Simulation summary

1. low-density non-crystalline InGaZnO₄ (mass density 4.75 g/cm³), O atom (neighbours Ga at 1.82 Å (which has 4 O), Zn at 1.92 Å (4 O), In at 2.05 Å (5 O)), defect-free, quenched sample 3: r²SCAN ΔSCF (remark: not checked against measurements; a learned potential made the glass) O 1s core-level binding energy shift relative to the O average in the defect-free film 0.00 eV